Computed values

* amorphous In-Ga-Zn oxide (In:Ga:Zn = 1:2:1), H atom (neighbours Ga at 1.60 Å (which has 4 O); nearest O at 2.57 and 2.58 Å) at interstitial H (charge -1; as H on metal; nearest metals Ga at 1.6 Å, Ga at 2.4 Å, Ga at 2.7 Å, Ga at 2.8 Å and Zn at 3.4 Å): HSE06 on r2SCAN geometries (remark: such values missed their lab check, which had only other elements; a learned potential made the glass; usually not the lowest form at this charge) electric quadrupole coupling constant C_Q of the ²H nucleus 0.065 MHz, asymmetry η_Q of the quadrupole coupling tensor 0.10
* La2 Mg1 Ni2 [P4/mbm], r2SCAN structure: LAK + Boltzmann transport with a constant mean free path (remark: the same calculation in r2SCAN missed its lab check) ordinary Hall coefficient for B ∥ a and ω_cτ ≪ 1 at 295 K (R_H < 0 for electrons) -1.35 ×10⁻¹⁰ m³/C, ordinary part of the weak-field Hall coefficient at 295 K for H//c (R_H < 0 if electron-like) -1.54 ×10⁻¹⁰ m³/C, direction-averaged ordinary low-field Hall coefficient R_H at 295 K (negative for electrons) -1.41 ×10⁻¹⁰ m³/C
* ZB GaAs, Si–vacancy defect pair (SiGa–VAs), charge 0, atom: Si with 3 As at 2.45 to 2.46 Å, part of the defect: PBEsol ΔSCF on r2SCAN geometries (remark: such values missed their lab check; one k-point can split like atoms by about 0.3 eV; the frozen core may make Si's shifts 10 to 20% too large; less sure, as charge may have moved towards the hole) Si 2p XPS chemical shift vs. Si on the Ga site (q = +1) -1.27 eV
* zinc-blende BP [F-43m], Sb on B's site, charge +2, no free-carrier scattering, 1e20 defects/cm³: PBEsol (partly with r2SCAN force constants) + T-matrix and Boltzmann transport (remark: the same calculation in r2SCAN missed its lab check on dopants that give free carriers; from a small supercell, whose images affect the defect strongly) mean phonon-defect scattering rate τ⁻¹ at 1.5 THz from the mass perturbation V_M alone 0.61 ns⁻¹, mean phonon-defect scattering rate τ⁻¹ at 2 THz from the mass perturbation V_M alone 2.4 ns⁻¹, mean phonon-defect scattering rate τ⁻¹ at 3 THz from the mass perturbation V_M alone 28 ns⁻¹, mean phonon-defect scattering rate τ⁻¹ at 4 THz from the mass perturbation V_M alone 400 ns⁻¹, mean phonon-defect scattering rate τ⁻¹ at 6 THz from the mass perturbation V_M alone 94 ns⁻¹, mean phonon-defect scattering rate τ⁻¹ at 8 THz from the mass perturbation V_M alone 70 ns⁻¹
* amorphous In-Ga-Zn oxide (In:Ga:Zn = 5:1:3), O atom (bonded to 4 In; to 3 In without the defect; 3.57 Å from the defect) at an O vacancy holding two H (charge +2; as one H on metal and a hydroxyl; the missing O was bonded to 3 In and 1 Ga; nearest metals Ga at 1.8 Å, In at 2.3 Å, In at 2.3 Å, In at 2.3 Å and In at 3.5 Å): r2SCAN meta-GGA (remark: such values missed their lab check; a learned potential made the glass) ¹⁷O QCC (C_Q) 4.00 MHz, asymmetry η_Q of the quadrupole coupling tensor 0.41
* isolated slab with 8 metal-atom layers built from bulk ferroelectric Pca21 Hf₀.₅Zr₀.₅O₂ in the (110) orientation, polar axis c, Hf and Zr in alternate planes, at +1.5% biaxial strain, bare: r2SCAN+rVV10 (remark: not checked against measurements) ratio of mid-film to bulk polar displacement along the bulk polar direction 98 %, modulus of the in-plane polar displacement u_IP (cations relative to anions, slab centre) 0.269 Å, magnitude of the cation off-centring relative to the anions, perpendicular to the surface, at the centre of the film 0.000 Å
* the gas-phase reaction AlH2Cp → AlHCp + H: r2SCAN+rVV10//PBE0-D3(BJ) (remark: not checked against measurements) ΔH_r(T = 298 K) 314.8 kJ mol⁻¹
* dissociative electron attachment to gas-phase GaFCl₂ yielding GaCl₂⁻ + F: r2SCAN-D4//ωB97X-D3(BJ) (remark: not checked against measurements) thermochemical threshold at 0 K 2.16 eV
* amorphous In-Zn-O with In:Zn = 1:2, O atom (bonded to 2 In and 2 Zn; 1.49 Å from the defect) at interstitial H (charge +1; as a hydroxyl; nearest metals Zn at 2.4 Å, Zn at 2.6 Å, Zn at 2.6 Å, Zn at 2.6 Å and Zn at 2.7 Å): r2SCAN meta-GGA (remark: not checked against measurements; a learned potential made the glass; the structure isn't a minimum in HSE06; without the cell's charged background, about 0.2 eV higher per unit of positive charge; with the core hole its sign may differ) O 1s BE shift (initial state only) vs. mean O BE of the defect-free film 0.18 eV, O 1s binding energy shift in the initial-state approximation, relative to the same atom without the defect 0.14 eV
* B–O bond cleavage in adsorbed BO, leaving B* and O*, on CoSi(100) with mixed Co/Si termination: harmonic transition-state theory on optB88-vdW//rev-vdW-DF2 (remark: the same calculation in rev-vdW-DF2 missed its lab check on barriers) log10 of the forward rate coefficient in s⁻¹ at 200 °C -5.0, log10 of the forward rate coefficient in s⁻¹ at 300 °C -1.9, log10 of the forward rate coefficient in s⁻¹ at 400 °C 0.3, log10 of the reverse rate constant in s⁻¹ at 300 °C, per site at unit coverages 10.4
* tetragonal (P42/nmc) Hf0.5Zr0.5O2 with Ge on 6.25% of the cation sites, clamped to the polar phase's (001) plane at +1% biaxial strain, in its own lowest orientation, one quasi-random Hf15Zr15Ge2O64 cell: r2SCAN+rVV10 (remark: the tetragonal cell is distorted, and is tetragonal only on average) ECN(O) 2.9, mean bond length at O sites 2.094 Å
* Al(C₂H₅)F₂* → Al(C₂H₅)F* + F* on Al/Rh-terminated RhAl(110): rev-vdW-DF2 (remark: this method missed its lab check) activation barrier relative to the adsorbed reactant 0.64 eV, transition-state energy referenced to the vapor-phase reactant -1.29 eV
* amorphous In-Zn-O with In:Zn = 1:5, Zn atom (bonded to 4 O; 3.19 Å from the defect) at interstitial H (charge -1; as H on metal; nearest metals Zn at 1.7 Å, Zn at 1.9 Å, Zn at 2.3 Å, Zn at 2.6 Å and Zn at 3.1 Å): LAK on r2SCAN geometries (remark: such values missed their lab check; a learned potential made the glass; usually not the lowest form at this charge) zinc-67 quadrupolar coupling C_Q -17.4 MHz
* Ba3 Ge2 N2 [P2₁/m], r2SCAN structure, axes b < a < c: r2SCAN meta-GGA (remark: without dispersion, so weakly bound layers or chains may lie too far apart) resistivity times electron mean free path (same λ for all states, from the directional mean of the conductivity) 56.7 ×10⁻¹⁶ Ω m²
* gaseous Rh(CO)(CNMe), name: carbonyl(methyl isocyanide)rhodium: ωB97M-V without VV10//ωB97X-D3(BJ) μ 6.49 D
* a-Ta₂O₅ (4.7 OH/nm²), tricarbonyl(cycloheptatriene)molybdenum adsorbed, 1.27 nm² cell: transition-state theory on optB88-vdW//r2SCAN+rVV10 (remark: not checked against measurements; one patch of a glass that a learned potential made; the slab has a lower form) Arrhenius E_des for intact molecular desorption at 250 °C 1.44 eV, decadic logarithm of the molecular desorption rate constant in s⁻¹ at 150 °C 1.6, decadic logarithm of the molecular desorption rate constant in s⁻¹ at 250 °C 4.9, decadic logarithm of the molecular desorption rate constant in s⁻¹ at 350 °C 7.1, decadic logarithm of the molecular desorption rate constant in s⁻¹ at 450 °C 8.7
* Ag [Fm-3m], free-standing [110] NW (diameter 2.04 nm), 55 atoms per repeat, 300 K, current along the wire: RPBE on rescaled r2SCAN geometries (remark: not checked against measurements; the k-mesh may miscount a channel) ballistic conductance for a Fermi level shift of -0.2 eV 37.0 G₀, ballistic conductance for a Fermi level shift of -0.1 eV 38.1 G₀, ballistic conductance for a Fermi level shift of +0.1 eV 36.9 G₀, ballistic conductance for a Fermi level shift of +0.2 eV 36.6 G₀
* amorphous In-Ga-Zn oxide (In:Ga:Zn = 1:1:4), Zn atom (bonded to 4 O; 3.97 Å from the defect) at interstitial H (charge +1; as a hydroxyl; nearest metals Zn at 2.3 Å, Zn at 2.5 Å, Zn at 2.5 Å, In at 2.6 Å and Ga at 2.7 Å): HSE06 on r2SCAN geometries (remark: such values missed their lab check; a learned potential made the glass; the sign means little, as η is near 1) zinc-67 quadrupolar coupling C_Q -15.3 MHz
* hydroxylated m-HfO₂(-111) with terminal and bridging OH coverages of 2.3 and 2.3 nm⁻², Cl atom (in C3H7Cl2Si; bonded to Si, and to Hf of the surface) of reacted Si(nPr)Cl3 (split into C3H7Cl2Si (on Hf and O) and Cl (on Hf)), coverage 0.76 per nm²: r2SCAN+rVV10 (remark: other products may be lower) chlorine–silicon bond length 2.12 Å, Cl–Hf bond length to the surface 2.84 Å, z coordinate relative to the highest non-hydrogen atom of the slab without adsorbate 1.0 Å
* monoclinic ZrO2 [P21/c], P on O's site, on the 4e site with 3 Zr + 1 O neighbours at a mean 2.21 Å: DD-RSH-CAM (remark: an unsure finite-size correction; this method missed its lab check) (5+/3+) CTL above the VBM 3.38 eV, (5+/3+) CTL below the CBM 2.90 eV
* splitting of surface-bound CH₃CH₂OH into surface-bound CH₃CH₂O and H on the ruthenium (0001) surface already carrying 1.9 ethylcyclopentadienyl ligands per square nanometer, 1.59 nm² cell: rev-vdW-DF2 (remark: this method missed its lab check on clean surfaces' barriers) activation barrier relative to the adsorbed reactant 0.60 eV, E_a of the reverse step, with the products adsorbed apart as the reference 1.36 eV
* bare Si(100) in the p(2×2) buckled-dimer reconstruction, C atom (bonded to 3 H and N; one of 6 alike) of intact adsorbed Al(NMe2)3, coverage 0.85 per nm²: r2SCAN ΔSCF on r2SCAN+rVV10 geometries (remark: its lab check passed, but had no case like this) BE(C 1s) relative to E_vac of the surface prior to adsorption (single-line experimental calibration) 290.86 eV
* low quartz (SiO₂), Sc dopant on a Si site (ScSi), charge 0, spin 1/2, about C1 symmetry, nucleus: Sc with 4 O at 1.89 to 2.11 Å, part of the defect, 2.11 Å from the atom with the most spin: PBEsol on HSE06 geometries (remark: not checked against measurements; HSE06, which gave the structure, may spread the hole too far) e²qQ/h of ⁴⁵Sc -42.6 MHz
* C1 Nb1 [Fm-3m], vacancy-mediated migration of Cu, on Nb's site, paired with a vacancy of Nb: r2SCAN meta-GGA (remark: this method missed its lab check) activation energy for diffusion with a frozen-in vacancy concentration 3.79 eV